Computed values

At the optB88-vdW//rev-vdW-DF2 level, RuCl2(CO)* dissociation to RuCl2* + CO* over the Ru/Si-terminated CsCl-type RuSi(110) slab (remark: the same calculation in rev-vdW-DF2 missed its lab check) shows an Ea from the adsorbed reactant of 0.99 eV.
At the r²SCAN level, a Zn atom (bonded to 4 O; 2.45 Å from the defect) at interstitial H (charge +1; as a hydroxyl; nearest metals Zn at 2.4 Å, Zn at 2.4 Å, In at 2.6 Å, Zn at 2.8 Å and Zn at 2.9 Å) in amorphous 3:1:1 indium-gallium-zinc oxide (remark: such values missed their lab check; a learned potential made the glass) shows a ⁶⁷Zn quadrupole coupling constant (C_Q) of 24.8 MHz and an electric field gradient asymmetry parameter of 0.35.
According to r²SCAN-D4//ωB97X-D3(BJ), electron ionization of gaseous SiO(OH) with neutral loss of SiO to leave OH⁺ and 2 free electrons (remark: not checked against measurements) has an Eth (thermochemical, 0 K) of 15.84 eV.
At the LAK on r²SCAN+rVV10 geometries level, niobium-doped 2H-MoS2 (P63/mmc) at a doping level of 3.7×10²⁰ atoms/cm³ (2% Mo-site substitution) (bulk layered crystal, periodic array of neutral dopants, at the undoped r2SCAN+rVV10 lattice, no spin-orbit coupling) (remark: not checked against measurements) shows a number of valence-band holes per acceptor of 1.
According to ωB97M-V//ωB97X-D3(BJ), the gas-phase dissociative electron attachment e⁻ + AlClBr → AlCl + Br⁻ (remark: not checked against measurements) has an Eth (thermochemical, 0 K) of -1.13 eV.
At the PBEsol + Landauer transport level, the Σ39 (752)[-111] symmetric tilt grain boundary in fcc Ir (remark: the same calculation in r2SCAN missed its lab check) shows a specific resistance of 0.613 fΩ m², an average reflection probability R of 55.4 % and a Landauer conductance per unit cross-sectional area of 0.9031 ×10¹⁵ S/m².
At the BEEF-vdW on rev-vdW-DF2 geometries level, an ordered monolayer of the carboxylic acid C11H5F17O2 (R-COOH → RCOO* + ½ H2, R = 1H,1H,2H,2H-perfluorodecyl) on pristine Mo(110) (2.86 molecules per nm², 1 per cell) (remark: this kind of calculation missed its lab check; such changes were mostly too negative; a carboxylate has bent over, and binds through its carbon too) shows an overlayer-induced change in work function ΔW of 0.85 eV.
At the B3LYP-D4/C-PCM level, the second transition state in the aqueous cleavage of the Si-O bond of Si(NH2)3-OSiH3 (a cluster model of silicon oxynitride) by water (helped by H3PO4) (3 further explicit waters, etchant at 1 mol/L, associative path; at this point: H transfer) shows a Si–O(leaving group) distance of 1.705 Å and a magnitude of the imaginary vibrational frequency of 849 cm-1.
At the rev-vdW-DF2 level, the dissociation of SiClN(C(CH3)(NCH3))(CH3)* into Me-amd* and SiCl* on the Si-terminated IrSi(011) surface (axes b < a < c) (Me-amd: N,N'-dimethylacetamidinate) (remark: not checked against measurements) shows a reaction energy relative to isolated adsorbed species, without coadsorbate interactions of 0.49 eV.
At the B2GP-PLYP-D3(BJ)//ωB97X-D3(BJ) level, the gas-phase dissociative electron attachment e⁻ + GaMe2(NMe3) → GaMe(NMe3) + CH3⁻ (remark: not checked against measurements) shows an Eth (thermochemical, 0 K) of 1.71 eV.
At the PBEsol on HSE06 geometries level, C on O's site next to interstitial F in monoclinic HfO2 (P21/c) (charge 0, spin 1/2, on the O site with 3 Hf at a mean 2.08 Å, about C1 symmetry) (remark: a lower, rearranged state exists) shows a total carbon spin population of 0.62 electrons, a total fluorine spin population of 0.03 electrons, a total hafnium spin population of 0.10 electrons and a total oxygen spin population of 0.25 electrons.
According to r²SCAN+rVV10//rev-vdW-DF2, the reaction Mo((CH3)3CN)(N(CH3)2)* → Mo((CH3)3CN)* + N(CH3)2* on Si-terminated Mo3Si(110) (remark: this method puts whole depositions too far uphill) has a reaction energy relative to isolated adsorbed species, without coadsorbate interactions of 0.27 eV.
According to r²SCAN, a tungsten-for-gallium substitution (WGa) in beta-gallium(III) oxide (on the Ga site with 6 O neighbours at a mean 2.00 Å, net spin 0 μB at charge +3 and 1 μB at charge +2) (remark: such barriers missed their lab check, and real ones can be far lower) has a Marcus barrier for electron capture in charge state +3 of 0.14 eV.
According to HSE06 ΔSCF, an Al atom (bonded to 3 O at 1.77 to 2.01 Å; 1.6 Å from the defect's centre; 3.7 Å into the amorphous Al2O3 from the interface) at an O vacancy (charge 0; 5.1 Å into the amorphous Al2O3 from the interface) in a stack of amorphous Al2O3/amorphous InGaZnO4 heterostructure (remark: atoms' shifts narrowly missed their lab check; one small model of the interface; the frozen core made Al's shifts 12% off in test molecules) has an Al 2p core-level shift (CLS) referenced to the same atom in the defect-free cell of -0.96 eV.
At the PBE0-D3(BJ)/SMD//B3LYP-D4 level, the aqueous-phase oxidation of Ga(OH)2(H2O)-PH2 (a cluster representing GaP) at the Ga-P bond by the HO2⁻ ion (3 further explicit waters, etchant at 1 mol/L, an alternative to the lowest path found, multistep oxidation) (remark: this method missed its lab check; the metal has fewer neighbors than in many solids, so may react far more easily than its film; the metal may hold too few waters; ωB97M-V's barriers on metals are below measured ones) shows an overall free-energy barrier ΔG‡ (25 °C, largest climb from the reactants or any earlier minimum) of 88.4 kJ mol⁻¹.
At the rev-vdW-DF2 level, a parallel bilayer of ZrS2 on GaSe midway between AbbA BcA and AbbA CaB stacking (sites lettered from the bottom, anions in capitals, strained to a common lattice) (remark: not checked against measurements) shows a potential step (top vacuum minus bottom vacuum) of -68.2 mV.
According to HSE06 on r²SCAN geometries, an In atom (bonded to 6 O at 2.09 to 2.38 Å) in amorphous InGaZnO4 (cooled at 270 K/ps) (defect-free, quenched sample 6) (remark: such values missed their lab check, which had only other elements; a learned potential made the glass) has an indium-115 quadrupolar coupling C_Q of 200 MHz.
At the rev-vdW-DF2 level, substitutional Se on the Pt site in freestanding 1T-PtSe2 monolayer shows a stable charge state at midgap Fermi level of 0.00 e.
At the PBEsol level, a single copper adatom on two pseudomorphic layers of Co on Cu(111) (remark: the added element's arrangement is assumed) shows a d_min(adatom–Co) at the lowest-energy adsorption site of 2.36 Å, an adatom z coordinate at its ground-state site, with the clean surface's topmost atom at z = 0 of 1.82 Å, a Bader charge in the most favourable adsorption site of 0.00 e, a Hirshfeld spin moment (absolute value) of the adsorbed atom at its global-minimum adsorption site of 0.09 μB and a ΔE_hcp-fcc of -0.044 eV.
According to LAK + Boltzmann transport with a constant mean free path, CaPd2Si2 (I4/mmm, no. 139) (r2SCAN structure) (remark: the same calculation in r2SCAN missed its lab check) has a single-band carrier concentration at 295 K from the absolute value of the mean RH of 12.5 ×10²² cm⁻³ and a Hall mobility per nanometre of carrier mean free path (T = 295 K) of 0.447 cm²/Vs.
At the PBE0-D3(BJ) level, the gas-phase reaction IrCl(CO)2 + NH3 → Ir(NH2)(CO)2 + HCl shows an imaginary frequency of the transition state (absolute value) of 99 cm-1, a N···H separation in the TS structure for the bond undergoing scission of 1.844 Å, an Ir···Cl separation in the TS structure for the bond undergoing scission of 3.296 Å, an interatomic distance between chlorine and hydrogen in the transition state, for the bond that forms of 1.328 Å and an interatomic distance between iridium and nitrogen in the transition state, for the bond that forms of 1.950 Å.
According to HSE06, a Si atom (bonded to 4 O at 1.63 to 1.64 Å; 5.1 Å into the amorphous SiO2 from the interface at the Si face (0001) of 4H-SiC) in a stack of SiO2 on the {0001} faces of 4H-SiC (structural model 4) (remark: one small model of the interface) has a ground-state IAO charge of Si of 1.85 e.
At the PBE0-D3(BJ) level, gaseous PdF2 (remark: spin-orbit coupling is treated only roughly; a ground state's spin is unsure) shows a dipole moment of 0.00 D, a HOMO energy, E_HOMO of -8.83 eV, a calculated E_LUMO − E_HOMO of 3.34 eV, a vibrational zero-point energy of 9.4 kJ mol⁻¹, an absolute entropy at 298 K (standard state) of 268 J/(mol K) and a harmonic vibrational frequency of the most intense IR band of 675 cm-1.
At the PBEsol ΔSCF on r²SCAN+rVV10 geometries level, a C atom (in C3H7Cl2Si; bonded to 2 H, C and Si) of the adsorbed product of the step O-H* + Si(nPr)Cl3 → O-Si(nPr)Cl2* + HCl on α-cristobalite SiO2(101) with 4.9 Q³ silanols/nm² (coverage 0.61 per nm²) (remark: its lab check passed, but had no case like this; the product may have lower forms) shows a C 1s binding energy (referenced to the vacuum level of the adsorbate-free surface, calibrated to one measured line) of 290.25 eV.